Li₂ZrBr₆ (space group P-31m) by MACE-MPA-0+D3(BJ) (machine-learned potential) (remark: without LO-TO splitting) => top zone-centre optical mode 307 cm⁻¹
Ca2FeO3Br (space group P4/nmm) by r²SCAN+D3(BJ) (remark: not the ground state) => volume 15 A^3/atom
gamma-Mg₂GeO₄, at 10 GPa by HSE06 => electron effective mass m* 0.36 m₀
SnZn3 (space group Pm-3m), on the lattice of SnNi3 by LDA => average DOS within approximately ±0.2 eV of the Fermi level 0.214 states/eV per atom, average Fermi velocity 17.66 10⁵ m/s, Voigt–Reuss–Hill shear modulus 92.50 GPa, aggregate Young's modulus Y (VRH) 254.9 GPa, elastic tensor component C11 533.4 GPa, elastic tensor component C12 254.3 GPa
FePtF6 (space group P-31c), spins ferromagnetic by PBEsol => E_form -1.6 eV per atom
AuCu5Sn6 (space group C2/m), +6.75% shear strain between [001] and [010] by PBEsol => average DOS within approximately ±0.4 eV of the Fermi level 0.354 states/eV per atom, stress in shear 1.784 GPa
CuAg₂Se (space group C2/m) by vdW-DF3-opt1 => average DOS within approximately ±0.2 eV of the Fermi level 0.245 states/eV per atom
Y₃PSb₂ (space group P-3m1), +1.5% biaxial strain in the (0001) plane by r²SCAN => calculated band gap 0.0 eV
HfGaS₂ (space group R-3m) by MACE-MPA-0 (machine-learned potential) => volume 26 A^3/atom
Al₆AsN₅ (space group P31m) by PBEsol0 => volume 12 A^3/atom
Cu₃AgCd₂Si₂Te₈ (space group C2) by r²SCANh => calculated band gap 1.2 eV
Fe2S3 (space group P21/m) by HSE06 (remark: doubtful: it relaxed to a cell whose proportions differ from the given one's by over 8%) => E_form -0.3 eV per atom
ZrMn₆GaGe₅ (space group P-6m2) by HSE06 => average DOS within approximately ±0.4 eV of the Fermi level 0.299 states/eV per atom, spin polarization near E_F -12.82 %, maximum site-projected spin moment 4.033 Bohr magnetons
ikunolite (Bi₄S₃) by r²SCAN => average DOS within approximately ±0.2 eV of the Fermi level 0.150 states/eV per atom
Ta₂Mo₂CN₃ (space group P3m1), +0.5% uniaxial strain along [0001] by PBEsol => volume 10 A^3/atom
C₇H₆N₄S₃ (space group P-1) by AK13 (remark: doubtful) => electron effective mass m* 6.72 m₀
Cr6SnSi (space group R-3) by r²SCAN => volume 12 A^3/atom
Cu₂SO₃ (space group P2₁/c) by PBEsol+D3(BJ) => calculated band gap 1.7 eV
PbH₄ (space group C2/c), at 2 GPa by r²SCAN+rVV10 => volume 12 A^3/atom
CsKTeSe (space group P3m1), -1.2% uniaxial strain along [11-20] by HSE06 => lattice parameter a 5.590 Å, cell length c 6.722 Å, ρ_calc 3.486 g/cc, average nearest-neighbor distance ⟨d_NN⟩ 3.082 Å, minimum first-shell coordination distance d_min of Te 2.587 Å, longest Te–neighbour distance in the first coordination sphere 2.587 Å
CaVAsO₆ (space group P312) by HSE06 => calculated minimum vertical band gap 3.302 eV
ZrMn₆GaPb₅ (space group P-6m2), on the lattice of ZrMn6GaGe5 by HISS => magnetization M 1.3 μ_B/atom
PtCoCu₆ (space group P4/mmm), +0.8% biaxial strain in the (001) plane by LDA => average DOS within approximately ±0.2 eV of the Fermi level 0.781 states/eV per atom, spin polarization near E_F -58.70 %, maximum site-projected spin moment 1.351 Bohr magnetons
V₂MoCrN₄ (space group P-6m2) by TM => average DOS within approximately ±0.2 eV of the Fermi level 0.487 states/eV per atom